Simulation summary

According to r2SCAN meta-GGA, tetragonal YInGa₂ in P4/mmm has a CIE L* of 87, an a* value of -2, a b* value of 1 and a chroma (C*ab) of 3.
At the r2SCAN meta-GGA level, Ba5Rh2Zn5 in C2/m shows a CIE L* of 77, an a* value of 2, a b* value of 1 and a chroma (C*ab) of 2.
At the r2SCAN meta-GGA level, La5MgS8 in I-4 shows a CIE L* of 53, an a* value of 1, a b* value of -7 and a chroma (C*ab) of 7.
According to r2SCAN+rVV10, orthorhombic Cu₂InTe₃ in Imm2 has a CIE L* of 60, an a* value of -3, a b* value of 3 and a chroma (C*ab) of 4.
At the r2SCAN+rVV10 level, orthorhombic Cu₂GeTe₂Se in Imm2 shows a CIE L* of 60, an a* value of 1, a b* value of -7 and a chroma (C*ab) of 7.
According to r2SCAN meta-GGA, monoclinic Y₃Pt₂Ga₄ in C2/m has a CIE L* of 78, an a* value of 1, a b* value of 6 and a chroma (C*ab) of 6.
At the r2SCAN meta-GGA level, EuZn2As2 in P-3m1 shows a CIE L* of 69, an a* value of -4, a b* value of -2 and a chroma (C*ab) of 5.
At the r2SCAN meta-GGA level, hexagonal distrontium silicide in P6₃/mmc shows a CIE L* of 75, an a* value of -1, a b* value of -3 and a chroma (C*ab) of 3.
At the r2SCAN meta-GGA level, tetragonal PtAg₃ in P4/mmm shows a CIE L* of 84, an a* value of 1, a b* value of 8 and a chroma (C*ab) of 8.
According to r2SCAN meta-GGA, hexagonal Hf₄GaSnC₂ in P6̄m2 has a CIE L* of 75, an a* value of 4, a b* value of 1 and a chroma (C*ab) of 4.
At the r2SCAN meta-GGA level, hexagonal Cu₁₀Ge₃ in P6₃/m shows a CIE L* of 84, an a* value of 3, a b* value of 8 and a chroma (C*ab) of 8.
According to r2SCAN meta-GGA, SrLa2Pd4Ge4 in Immm has a CIE L* of 71, an a* value of 4, a b* value of 8 and a chroma (C*ab) of 8.
At the r2SCAN meta-GGA level, tetragonal LaOsSi₃ in I4mm shows a CIE L* of 79, an a* value of -1, a b* value of 4 and a chroma (C*ab) of 5.
At the r2SCAN meta-GGA level, rhombohedral LaRuIr₂Al₄ in R3̄m shows a CIE L* of 72, an a* value of 3, a b* value of -4 and a chroma (C*ab) of 5.
According to r2SCAN meta-GGA, hexagonal TiRhIn in P6̄2m has a CIE L* of 80, an a* value of 1, a b* value of 4 and a chroma (C*ab) of 4.
According to r2SCAN meta-GGA, tetragonal Cu₃GaSe₄ in I4̄2m has a CIE L* of 33, an a* value of 5, a b* value of -23 and a chroma (C*ab) of 23.
According to r2SCAN meta-GGA, rhombohedral Ca₂Pd₂Zn₁₅ in R3̄m has a CIE L* of 86, an a* value of 2, a b* value of 3 and a chroma (C*ab) of 4.
At the r2SCAN meta-GGA level, tetragonal FeAuAl₂ in P4/mmm shows a CIE L* of 76, an a* value of 4, a b* value of 1 and a chroma (C*ab) of 5.
At the r2SCAN meta-GGA level, monoclinic Sr₂Ag₃Au₂ in C2/m shows a CIE L* of 84, an a* value of -1, a b* value of 6 and a chroma (C*ab) of 7.
According to r2SCAN meta-GGA, tetragonal CaYMgAl in P4mm has a CIE L* of 79, an a* value of 1, a b* value of 1 and a chroma (C*ab) of 1.
According to r2SCAN meta-GGA, rhombohedral Au₄Zn₃ in R3̄m has a CIE L* of 91, an a* value of 5, a b* value of 7 and a chroma (C*ab) of 8.
According to r2SCAN meta-GGA, monoclinic TaW in C2/m has a CIE L* of 78, an a* value of 1, a b* value of 2 and a chroma (C*ab) of 3.
According to r2SCAN meta-GGA, tetragonal BaPd₂Zn₂ in I4/mmm has a CIE L* of 80, an a* value of -4, a b* value of 6 and a chroma (C*ab) of 7.
According to r2SCAN meta-GGA, tetragonal ZrW₄Mo₅ in P4/mmm has a CIE L* of 81, an a* value of 3, a b* value of 5 and a chroma (C*ab) of 6.